Simulation summary

DFT-r2SCAN run on Ge8SSe3Te4 [R-3m] finished: theoretical smallest direct gap = 0.231 eV